Calculations on tricarbonyl(2,3-dimethylbutadiene)ruthenium adsorbed on a full inhibitor layer of trimethoxy(propyl)silane (bound by Si(nPr)(OMe)3 + H* → SiC5H13O2* + CH4O; 2.8 per nm²), less one molecule per cell, on a-SiO2 slab with 4.1 surface OH per nm² (lateral cell area 1.45 nm², under 10 Pa of gas) with transition-state theory on optB88-vdW//r2SCAN+rVV10 (remark: not checked against measurements; one patch of a glass that a learned potential made; the slab has a lower form; with estimated vibrations) yield a log10 θeq of the intact molecule at 250 °C, neglecting reactions of -4.0.